melt-quenched amorphous InGaZnO4 (quench rate 270 K/ps), O atom (bonded to 3 In and 1 Zn; 2.50 Å from the defect) at an O vacancy (charge +2; the missing O was bonded to 2 In and 1 Ga; nearest metals In at 2.6 Å, In at 2.6 Å, Zn at 2.8 Å, In at 2.9 Å and Ga at 3.1 Å) by HSE06 on r2SCAN geometries (remark: such values missed their lab check; a learned potential made the glass; the sign means little, as η is near 1) → ¹⁷O quadrupolar coupling constant C_Q 2.39 MHz
a-SiO2 (4.1 OH/nm²), band of the bend of CH bonded to two C and Hf (mixed with the C-C stretch of CH bonded to two C and Hf; the 4th highest in wavenumber of 6 such; 2 modes per cell) at the reacting site after the step O-H* + O-Hf(C5H5)(NMe2)2* → (O)2Hf(C5H5)(NMe2)* + HNMe2 (earlier: HfCp(NMe2)3 binds at O-H and loses NMe2 as HNMe2), simulation cell of 1.5 nm² by PBEsol (remark: such values missed their lab check in r2SCAN+rVV10; one small patch, and a learned potential made the glass; the product may have lower forms) → intensity-weighted ⟨ν̃_harm⟩ 1007 cm-1